Computed values

With r²SCAN, we obtain for an O atom (bonded to 4 In; 2.49 Å from the defect) at an O vacancy holding one H (charge -1; as H on metal; the missing O was bonded to 3 In; nearest metals In at 1.4 Å, In at 2.1 Å, In at 2.3 Å, Zn at 2.9 Å and Zn at 3.3 Å) in amorphous 4:2:3 indium-gallium-zinc oxide (remark: such values missed their lab check; a learned potential made the glass; it may ionize in a larger cell; metals trap two of the electrons, and in HSE06 such forms are almost never as stable as charge +1) a ¹⁷O quadrupolar coupling constant C_Q of 2.42 MHz and an electric field gradient asymmetry parameter of 0.85. Calculations on an O atom (bonded to 2 In and 1 Ga; 2.93 Å from the defect) at interstitial H (charge -1; as a hydroxyl; nearest metals Ga at 2.6 Å, In at 2.6 Å, In at 2.6 Å, In at 2.7 Å and In at 3.2 Å) in amorphous In-Ga oxide (In:Ga = 1:1) with HSE06 on r2SCAN geometries (remark: such values missed their lab check; a learned potential made the glass; it may ionize in a larger cell; metals trap two of the electrons, and in HSE06 such forms are almost never as stable as charge +1) yield a ¹⁷O quadrupolar coupling constant C_Q of 6.07 MHz. With r²SCAN, we obtain for an O atom (bonded to 2 Ga and 1 Zn; 2.62 Å from the defect) at an O vacancy holding one H (charge -1; as H on metal; the missing O was bonded to 2 Ga and 1 Zn; nearest metals Zn at 1.2 Å, Ga at 1.8 Å, Ga at 2.2 Å, Zn at 3.1 Å and Zn at 3.6 Å) in amorphous 1:3:2 indium-gallium-zinc oxide (remark: such values missed their lab check; a learned potential made the glass; metals trap two of the electrons, and in HSE06 such forms are almost never as stable as charge +1; includes a lasting rearrangement of the glass) a ¹⁷O quadrupolar coupling constant C_Q of 3.14 MHz and an electric field gradient asymmetry parameter of 0.23. Calculations on an O atom (bonded to 3 Ga; 3.01 Å from the defect) at an O vacancy (charge +2; the missing O was bonded to 1 In and 2 Ga; nearest metals In at 2.1 Å, Ga at 2.3 Å, Ga at 2.5 Å, Ga at 2.6 Å and Ga at 3.5 Å) in amorphous 2:3:1 indium-gallium-zinc oxide with LAK on r2SCAN geometries (remark: such values missed their lab check; a learned potential made the glass) yield a ¹⁷O quadrupolar coupling constant C_Q of 4.56 MHz. With r²SCAN, we obtain for an O atom (bonded to 2 Ga and 1 Zn; 3.65 Å from the defect) at interstitial H (charge -1; as H on metal; nearest metals Ga at 1.5 Å, In at 2.3 Å, Zn at 2.5 Å, Zn at 2.5 Å and Zn at 3.1 Å) in amorphous 1:1:4 indium-gallium-zinc oxide (remark: such values missed their lab check; a learned potential made the glass; usually not the lowest form at this charge; includes a lasting rearrangement of the glass) a ¹⁷O quadrupolar coupling constant C_Q of 5.38 MHz and an electric field gradient asymmetry parameter of 0.31. Calculations on an O atom (bonded to 3 In and 1 Zn at 1.98 to 2.24 Å) in amorphous 3:1:2 indium-gallium-zinc oxide (quenched structure 2, no defects) with HSE06 on r2SCAN geometries (remark: such values missed their lab check; a learned potential made the glass) yield a ¹⁷O quadrupolar coupling constant C_Q of 2.37 MHz. Calculations on an O atom (neighbours Ga at 1.86 Å (which has 5 O), In at 2.04 Å (5 O), In at 2.14 Å (6 O); H at 2.26 Å; 2.26 Å from the defect) at interstitial H (charge -1; as H on metal; nearest metals Ga at 1.5 Å, Ga at 2.1 Å, In at 2.8 Å, Ga at 2.8 Å and In at 2.9 Å) in non-crystalline In-Ga oxide of metal composition In:Ga = 1:2 with r²SCAN (remark: such values missed their lab check; a learned potential made the glass; usually not the lowest form at this charge) yield a ¹⁷O quadrupolar coupling constant C_Q of 5.92 MHz and an electric field gradient asymmetry parameter of 0.49. With LAK on r2SCAN geometries, we obtain for an O atom (bonded to 3 Ga; 2.72 Å from the defect) at interstitial H (charge -1; as a hydroxyl; nearest metals Ga at 2.3 Å, Zn at 2.3 Å, In at 2.6 Å, Ga at 2.8 Å and Ga at 3.0 Å) in amorphous In-Ga-Zn oxide (In:Ga:Zn = 1:2:1) (remark: such values missed their lab check; a learned potential made the glass; it may ionize in a larger cell; metals trap two of the electrons, and in HSE06 such forms are almost never as stable as charge +1) a ¹⁷O quadrupolar coupling constant C_Q of 5.53 MHz. With HSE06 on r2SCAN geometries, we obtain for an O atom (bonded to 2 In and 1 Ga; 3.05 Å from the defect) at an O vacancy holding one H (charge -1; as H on metal; the missing O was bonded to 2 In and 1 Ga; nearest metals In at 1.8 Å, In at 2.2 Å, Ga at 2.9 Å, Ga at 3.2 Å and Ga at 3.2 Å) in non-crystalline In-Ga oxide of metal composition In:Ga = 2:1 (remark: such values missed their lab check; a learned potential made the glass; it may ionize in a larger cell; metals trap two of the electrons, and in HSE06 such forms are almost never as stable as charge +1) a ¹⁷O quadrupolar coupling constant C_Q of 4.48 MHz. With r²SCAN, we obtain for an O atom (bonded to 3 In; 3.18 Å from the defect) at an O vacancy (charge +2; the missing O was bonded to 2 In and 1 Ga; nearest metals In at 2.1 Å, Ga at 2.4 Å, In at 2.8 Å, In at 3.1 Å and In at 3.5 Å) in non-crystalline In-Ga oxide of metal composition In:Ga = 3:1 (remark: such values missed their lab check; a learned potential made the glass; includes a lasting rearrangement of the glass) a ¹⁷O quadrupolar coupling constant C_Q of 6.44 MHz and an electric field gradient asymmetry parameter of 0.36. Calculations on an O atom (bonded to 2 In and 2 Zn at 1.98 to 2.13 Å) in amorphous InGaZnO₄ with a low mass density of 4.75 g cm⁻³ (quenched structure 5, no defects) with r²SCAN (remark: such values missed their lab check; a learned potential made the glass) yield a ¹⁷O quadrupolar coupling constant C_Q of -2.54 MHz and an electric field gradient asymmetry parameter of 0.77. Calculations on an O atom (bonded to 2 In and 1 Ga; 3.99 Å from the defect) at interstitial H (charge +1; as a hydroxyl; nearest metals In at 2.6 Å, In at 2.6 Å, In at 2.7 Å, In at 3.2 Å and In at 3.5 Å) in amorphous 4:1:1 indium-gallium-zinc oxide with r²SCAN (remark: such values missed their lab check; a learned potential made the glass; the structure isn't a minimum in HSE06) yield a ¹⁷O quadrupolar coupling constant C_Q of 5.01 MHz and an electric field gradient asymmetry parameter of 0.28. With HSE06 on r2SCAN geometries, we obtain for an O atom (bonded to 2 In and 2 Ga; to 2 In and 1 Ga without the defect; 2.44 Å from the defect) at interstitial H (charge -1; as H on metal; nearest metals Ga at 1.8 Å, In at 2.0 Å, In at 2.7 Å, In at 3.0 Å and Ga at 3.0 Å) in amorphous 2:2:1 indium-gallium-zinc oxide (remark: such values missed their lab check; a learned potential made the glass; usually not the lowest form at this charge) a ¹⁷O quadrupolar coupling constant C_Q of 2.85 MHz. With LAK on r2SCAN geometries, we obtain for an O atom (bonded to 3 Ga; 3.72 Å from the defect) at interstitial H (charge +1; as a hydroxyl; nearest metals In at 2.4 Å, Ga at 2.5 Å, In at 2.6 Å, Ga at 3.0 Å and Ga at 3.4 Å) in amorphous In-Ga oxide (In:Ga = 1:5) (remark: such values missed their lab check; a learned potential made the glass) a ¹⁷O quadrupolar coupling constant C_Q of 3.63 MHz. Calculations on an O atom (of a hydroxyl; neighbours Zn at 1.95 Å (which has 4 O), In at 2.21 Å (6 O), In at 2.21 Å (5 O); H at 1.060 Å; 1.06 Å from the defect) at interstitial H (charge -1; as a hydroxyl; nearest metals Zn at 2.2 Å, In at 2.4 Å, Zn at 2.5 Å, In at 2.6 Å and Zn at 2.6 Å) in amorphous In-Zn oxide (In:Zn = 1:3) with LAK on r2SCAN geometries (remark: such values missed their lab check; a learned potential made the glass; it may ionize in a larger cell; metals trap two of the electrons, and in HSE06 such forms are almost never as stable as charge +1; includes a lasting rearrangement of the glass; the sign means little, as η is near 1) yield a ¹⁷O quadrupolar coupling constant C_Q of -2.06 MHz and an electric field gradient asymmetry parameter of 0.90. Calculations on an O atom (bonded to 1 Ga and 2 Zn; 2.85 Å from the defect) at an O vacancy holding two H (charge +2; as one H on metal and a hydroxyl; the missing O was bonded to 1 In and 3 Zn; nearest metals Zn at 2.0 Å, Zn at 2.0 Å, In at 2.1 Å, Zn at 2.4 Å and Zn at 3.6 Å) in amorphous 1:1:2 indium-gallium-zinc oxide with r²SCAN (remark: such values missed their lab check; a learned potential made the glass) yield a ¹⁷O quadrupolar coupling constant C_Q of 5.39 MHz and an electric field gradient asymmetry parameter of 0.33. Calculations on an O atom (bonded to 4 Zn at 1.89 to 2.00 Å) in non-crystalline In-Zn oxide of metal composition In:Zn = 1:1 (quenched structure 1, no defects) with HSE06 on r2SCAN geometries (remark: such values missed their lab check; a learned potential made the glass) yield a ¹⁷O quadrupolar coupling constant C_Q of 1.00 MHz. Calculations on an O atom (bonded to 2 Ga and 1 Zn at 1.83 to 1.93 Å) in non-crystalline Ga-Zn oxide of metal composition Ga:Zn = 2:1 (quenched structure 2, no defects) with LAK on r2SCAN geometries (remark: such values missed their lab check; a learned potential made the glass) yield a ¹⁷O quadrupolar coupling constant C_Q of 4.33 MHz. With HSE06 on r2SCAN geometries, we obtain for an O atom (bonded to 4 Ga; 3.49 Å from the defect) at interstitial H (charge -1; as a hydroxyl; nearest metals Ga at 2.0 Å, Ga at 2.5 Å, Ga at 2.5 Å, Ga at 3.1 Å and Ga at 3.7 Å) in non-crystalline Ga₂O₃ (remark: such values missed their lab check; a learned potential made the glass; metals trap two of the electrons, and in HSE06 such forms are almost never as stable as charge +1; the sign means little, as η is near 1) a ¹⁷O quadrupolar coupling constant C_Q of -3.15 MHz. With r2SCAN with semicore states, we obtain for an O atom (bonded to 2 Ga and 2 Zn at 1.90 to 2.05 Å) in amorphous In-Ga-Zn oxide (In:Ga:Zn = 3:2:1) (defect-free, quenched sample 2) (remark: such values missed their lab check; a learned potential made the glass) a ¹⁷O quadrupolar coupling constant C_Q of 2.60 MHz. With r²SCAN, we obtain for an O atom (bonded to 3 In at 2.07 to 2.16 Å) in amorphous 5:1:3 indium-gallium-zinc oxide (quenched structure 2, no defects) (remark: such values missed their lab check; a learned potential made the glass) a ¹⁷O quadrupolar coupling constant C_Q of 4.09 MHz and an electric field gradient asymmetry parameter of 0.46. Calculations on an O atom (bonded to 2 In and 2 Zn at 1.97 to 2.23 Å) in amorphous In-Zn oxide (In:Zn = 1:5) (defect-free, quenched sample 1) with r2SCAN with semicore states (remark: such values missed their lab check; a learned potential made the glass) yield a ¹⁷O quadrupolar coupling constant C_Q of -1.65 MHz. Calculations on an O atom (bonded to 4 In at 2.11 to 2.32 Å) in amorphous 2:1:1 indium-gallium-zinc oxide (quenched structure 4, no defects) with r2SCAN with semicore states (remark: such values missed their lab check; a learned potential made the glass) yield a ¹⁷O quadrupolar coupling constant C_Q of 3.93 MHz. Calculations on an O atom (neighbours Zn at 1.95 Å (which has 4 O), Zn at 1.97 Å (4 O), In at 2.03 Å (5 O); 2.95 Å from the defect) at an O vacancy holding one H (charge -1; as H on metal; the missing O was bonded to 1 In, 1 Ga and 1 Zn; nearest metals Ga at 1.6 Å, In at 2.2 Å, Zn at 2.9 Å, In at 3.3 Å and In at 3.5 Å) in amorphous In-Ga-Zn oxide (In:Ga:Zn = 5:1:6) with LAK on r2SCAN geometries (remark: such values missed their lab check; a learned potential made the glass; it may ionize in a larger cell; metals trap two of the electrons, and in HSE06 such forms are almost never as stable as charge +1; the sign means little, as η is near 1) yield a ¹⁷O quadrupolar coupling constant C_Q of 4.29 MHz and an electric field gradient asymmetry parameter of 0.91.